Calculated properties

[r²SCAN] InAlO₃ [Pnma], (100) surface plane, 7.9 Å thin film: electron affinity = 4.72 eV